{"compound": "an NbOI2-type monolayer of NbOBr2", "system": "at +2% strain along the metal-oxygen chain axis with the other axis held, relaxed from a polar start", "method": "HSE06 on r2SCAN+rVV10 geometries", "remark": "not checked against measurements", "2D polarization (in-plane) [pC/m]": 184, "effective charge from the dipole moment per metal atom divided by its polar displacement [e]": 8.9}